First-principles data

* CoCp2 adsorbed on bare α-Al2O3(0001), molecularly adsorbed at 0.73 per nm²: r²SCAN+rVV10 (remark: partly dissociated, with a bond stretched by over 18%; a dense layer's value rather than a lone molecule's) deformation energy of the surface 1.85 eV, deformation energy of the adsorbate 4.47 eV, interaction energy of the deformed adsorbate and surface -8.15 eV, nonlocal dispersion term of the adsorption energy -0.71 eV